Formula; Space group; Method; Result; measured
selenium monochloride (Se₂Cl₂); P2₁/c, #14; r²SCAN+rVV10 shifted to the HSE06 gap; "refractive index along the b axis at 589 nm 2.11; refractive index (589 nm, 23° from c) 2.12; RI at 589 nm (vibration direction 29° from a) 2.60"; -
CoPa2SnO8; Cmmm; r²SCAN+U shifted to the HSE06 gap; "refractive index along the a axis at 589 nm 2.02; refractive index along the b axis at 589 nm 2.15; n (E ∥ c, λ = 589 nm) 2.16"; -
Y₂MoO₃(SeO₃)₃; P-1, #2; r²SCAN shifted to the HSE06 gap; "RI at 589 nm (vibration direction 36° from a) 2.01; n (λ = 589 nm, E nearly ⊥ ab) 2.09; index of refraction at 39° to the b-axis for a wavelength of 589 nm 2.18"; -
Ge₂VI₆; C2/m, #12; r²SCAN+U+rVV10 shifted to the HSE06 gap; "RI at 589 nm (vibration direction 37° from a) 2.68; refractive index along the b axis at 589 nm 2.86; refractive index (589 nm, 51° from c) 2.87"; -
K₃Cu₂PdF₉; P4/mmm, #123; r²SCAN shifted to the HSE06 gap; "n_⊥c (λ = 589 nm) 1.72; n (E ∥ c, λ = 589 nm) 1.76"; -
FeGeSe; P21/c; r²SCAN shifted to the HSE06 gap; "RI at 589 nm (vibration direction 3° from a) 4.54; refractive index along the b axis at 589 nm 4.76; n (λ = 589 nm, E nearly ⊥ ab) 5.21"; -
SrAgGaF₆; P-31c, #163; r²SCAN shifted to the HSE06 gap; "n_⊥c (λ = 589 nm) 1.52; n (E ∥ c, λ = 589 nm) 1.50"; -
Mg₅SnO₄(BO₃)₂; C2/m, #12; r²SCAN shifted to the HSE06 gap; "refractive index along the b axis at 589 nm 1.71; refractive index along c* at a wavelength of 589 nm 1.72; refractive index along the a axis at 589 nm 1.73"; -
CsNpPo₂; P6₃/mmc, #194; r²SCAN+rVV10 shifted to the HSE06 gap; "n_⊥c (λ = 589 nm) 3.23; n (E ∥ c, λ = 589 nm) 2.85"; -
Y2Sc4C3S3; C2/c; r²SCAN shifted to the HSE06 gap; "refractive index along the b axis at 589 nm 3.42; refractive index along the a axis at 589 nm 3.42; refractive index along c* at a wavelength of 589 nm 3.78"; -
CaMg₂TcN₄; Pmn2₁, #31; r²SCAN shifted to the HSE06 gap; "refractive index along the a axis at 589 nm 1.37; refractive index along the b axis at 589 nm 1.79; n (E ∥ c, λ = 589 nm) 1.80"; -
CuOs₂F₁₂; P-1, #2; r²SCAN+rVV10 shifted to the HSE06 gap; "RI at 589 nm (vibration direction 26° from a) 1.73; refractive index (589 nm, 38° from c) 1.79; index of refraction at 42° to the b-axis for a wavelength of 589 nm 1.83"; -
CsKPaF6; P-31c; r²SCAN shifted to the HSE06 gap; "n_⊥c (λ = 589 nm) 1.42; n (E ∥ c, λ = 589 nm) 1.40"; -
GdTbCl₆; C2, #5; r²SCAN+rVV10 shifted to the HSE06 gap; "refractive index along c* at a wavelength of 589 nm 1.70; refractive index along the a axis at 589 nm 1.73; refractive index along the b axis at 589 nm 1.74"; -
Nd₂Mn₃Sb₄S₁₂; P-1, #2; r²SCAN shifted to the HSE06 gap; "refractive index (589 nm, 18° from c) 3.29; RI at 589 nm (vibration direction 50° from a) 3.48; RI at 589 nm (vibration direction 41° from a) 3.72"; -
Zn₂TeO₅; C2/c, #15; r²SCAN shifted to the HSE06 gap; "refractive index (589 nm, 23° from c) 1.98; RI at 589 nm (vibration direction 44° from a) 2.00; refractive index along the b axis at 589 nm 2.02"; -
CuCd2TeO6; C2/m; r²SCAN shifted to the HSE06 gap; "RI at 589 nm (vibration direction 5° from a) 2.06; n (λ = 589 nm, E nearly ⊥ ab) 2.25; refractive index along the b axis at 589 nm 2.29"; -
CsK₂AgBr₄; Cmcm, #63; r²SCAN+rVV10 shifted to the HSE06 gap; "refractive index along the a axis at 589 nm 1.74; refractive index along the b axis at 589 nm 1.73; n (E ∥ c, λ = 589 nm) 1.72"; -
C12H20AuF6N4Sb; P-1; r²SCAN+rVV10 shifted to the HSE06 gap; "RI at 589 nm (vibration direction 17° from a) 1.54; refractive index (589 nm, 15° from c) 1.74; index of refraction at 31° to the b-axis for a wavelength of 589 nm 1.76"; -
Sr₂MgTe₃; Pnma, #62; r²SCAN+rVV10 shifted to the HSE06 gap; "refractive index along the a axis at 589 nm 2.63; refractive index along the b axis at 589 nm 2.58; n (E ∥ c, λ = 589 nm) 2.63"; -
RbGaAl₂Cl₈; R-3, #148; r²SCAN+rVV10 shifted to the HSE06 gap; "n_⊥c (λ = 589 nm) 1.75; n (E ∥ c, λ = 589 nm) 1.74"; -
CdNi2TeO6; R3; r²SCAN+U shifted to the HSE06 gap; "n_⊥c (λ = 589 nm) 2.10; n (E ∥ c, λ = 589 nm) 2.08"; -
CsRbGd₂S₄; P-6m2, #187; r²SCAN+rVV10 shifted to the HSE06 gap; "n_⊥c (λ = 589 nm) 2.33; n (E ∥ c, λ = 589 nm) 2.23"; -
CuAlBr₂Cl₂; C2, #5; r²SCAN+rVV10 shifted to the HSE06 gap; "RI at 589 nm (vibration direction 21° from a) 1.81; refractive index along the b axis at 589 nm 1.83; refractive index (589 nm, 25° from c) 1.83"; -
Na₃GaCr₂S₆; C2/m, #12; r²SCAN shifted to the HSE06 gap; "refractive index along c* at a wavelength of 589 nm 2.50; RI at 589 nm (vibration direction 35° from a) 2.85; index of refraction at 35° to the b-axis for a wavelength of 589 nm 2.86"; -
indium(III) sulfide (In₂S₃); C2/m, #12; r²SCAN+rVV10 shifted to the HSE06 gap; "RI at 589 nm (vibration direction 13° from a) 2.52; refractive index along the b axis at 589 nm 2.76; refractive index (589 nm, 16° from c) 2.89"; In2S3 (γ, P-3m1): refractive index = 2.84 (300 K, Sb-doped)
RbNaSn₂Br₆; R3, #146; r²SCAN+rVV10 shifted to the HSE06 gap; "n_⊥c (λ = 589 nm) 2.32; n (E ∥ c, λ = 589 nm) 2.34"; -
C₈H₉N₃O₂; P-1, #2; r²SCAN+rVV10 shifted to the HSE06 gap; "RI at 589 nm (vibration direction 28° from a) 1.52; n (λ = 589 nm, E nearly ⊥ ab) 1.89; index of refraction at 17° to the b-axis for a wavelength of 589 nm 2.05"; -
C14H14OSe; P-1; r²SCAN+rVV10 shifted to the HSE06 gap; "RI at 589 nm (vibration direction 27° from a) 1.76; refractive index (589 nm, 12° from c) 1.84; index of refraction at 26° to the b-axis for a wavelength of 589 nm 2.02"; -
CsAuPSeS₂; C2/m, #12; r²SCAN+rVV10 shifted to the HSE06 gap; "refractive index along the b axis at 589 nm 2.37; RI at 589 nm (vibration direction 21° from a) 2.42; refractive index (589 nm, 43° from c) 2.50"; -
Na3Np4O12; C2/c; r²SCAN shifted to the HSE06 gap; "RI at 589 nm (vibration direction 20° from a) 2.09; refractive index along the b axis at 589 nm 2.18; refractive index (589 nm, 20° from c) 2.19"; -
SrPbGa4O8; Imm2; r²SCAN shifted to the HSE06 gap; "refractive index along the a axis at 589 nm 1.92; refractive index along the b axis at 589 nm 1.95; n (E ∥ c, λ = 589 nm) 1.92"; -